First-principles data

According to DFT-PBEsol, NiTe2 in Pnma has a magnetic moment per atom of 0.00 μ_B/atom.

At the DFT-HSE06 level, SnZnP2 in Pna21 shows a magnetic moment per atom of 0.00 μ_B/atom.

At the DFT-r2SCAN level, In2Ni3Se2 in R-3m shows a magnetic moment per atom of 0.00 μ_B/atom.

At the DFT-r2SCAN level, Hf6O in R-3 shows a magnetic moment per atom of 0.00 μ_B/atom.

According to DFT-HSE06, NiLi2Si2 in I41/amd has a magnetic moment per atom of 0.00 μ_B/atom.

According to r2SCAN+rVV10, Be2ZnTe3 in Cmc21 has a magnetic moment per atom of 0.00 μ_B/atom.

According to r2SCAN+rVV10, Bi2CdPt2Lu in I-42d has a magnetic moment per atom of 0.00 μ_B/atom.

At the r2SCAN+rVV10 level, BeCd2HgTe4 in Pmm2 shows a magnetic moment per atom of 0.00 μ_B/atom.

At the DFT-r2SCAN level, HfInN2 in R-3m shows a magnetic moment per atom of 0.00 μ_B/atom.

At the rev-vdW-DF2 level, Cd4Te3I2 in I-4m2 shows a magnetic moment per atom of 0.00 μ_B/atom.

At the DFT-r2SCAN level, Bi6Ba5KO18 in P3 shows a magnetic moment per atom of 0.00 μ_B/atom.

According to r2SCAN+rVV10, GaZnAg2 in Pmm2 has a magnetic moment per atom of 0.00 μ_B/atom.

At the HSEsol level, ScKSiS4 in C2/m shows a magnetic moment per atom of 0.00 μ_B/atom.

According to r2SCAN+U, VHfO3 in Pna21 has a magnetic moment per atom of 0.00 μ_B/atom.

According to DFT-r2SCAN, WTiP4 in Cm has a magnetic moment per atom of 0.00 μ_B/atom.

At the DFT-r2SCAN level, Be3Ni in Pmma shows a magnetic moment per atom of 0.00 μ_B/atom.

According to optB86b-vdW, IrPt2Se4 in R-3m has a magnetic moment per atom of 0.00 μ_B/atom.

At the DFT-r2SCAN level, MgV6O15 in Cm (remark: the magnetic order is undecided) shows a magnetic moment per atom of 0.09 μ_B/atom.

According to DFT-r2SCAN, FeB4 in P42/nmc has a magnetic moment per atom of 0.00 μ_B/atom.

According to r2SCAN+rVV10, Al3Y6LiSe14 in P3 has a magnetic moment per atom of 0.00 μ_B/atom.

According to DFT-HSE06, In2Sc4O9 in P321 has a magnetic moment per atom of 0.00 μ_B/atom.

According to r2SCAN+U, Cu3TlO2 in P-3m1 has a magnetic moment per atom of 0.00 μ_B/atom.

According to r2SCAN+rVV10, Al3BiS3 in R3m has a magnetic moment per atom of 0.00 μ_B/atom.

According to DFT-r2SCAN, ZnKN in P63/mmc has a magnetic moment per atom of 0.00 μ_B/atom.

According to DFT-r2SCAN, Bi2O3 in I-43m has a magnetic moment per atom of 0.00 μ_B/atom.

According to r2SCAN+rVV10, Sn4CaTe5 in P4/nmm has a magnetic moment per atom of 0.00 μ_B/atom.

At the DFT-PBEsol level, Be3Ir2 in I4/mmm shows a magnetic moment per atom of 0.00 μ_B/atom.

At the DFT-r2SCAN level, wurtzite Ge0.5Si0.5 in P63mc shows a magnetic moment per atom of 0.00 μ_B/atom.

At the r2SCAN+U level, V3Ta6O11 in P-3m1 shows a magnetic moment per atom of 0.00 μ_B/atom.

According to DFT-HSE06, In3O3(BO3) in P63/m has a magnetic moment per atom of 0.00 μ_B/atom.

According to r2SCAN+rVV10, Mg4Li4Rb3H5F10 in Cmmm has a magnetic moment per atom of 0.00 μ_B/atom.

At the DFT-r2SCAN level, Cu2Te in P63/mmc shows a magnetic moment per atom of 0.00 μ_B/atom.